Computed values

TASK gives a Ga vacancy with added 2 H near the interface of amorphous SiO2 on amorphous InGaZnO4 (model 2) (2.4 angstroms inside the InGaZnO4 (amorphous) from interface 1) (remark: one site in one model; one charge is only metastable; includes a wider rearrangement of the stack; the same calculation in HSE06 missed its lab check) an E_t − E_v (0/-1), a-InGaZnO4 of -0.17 eV.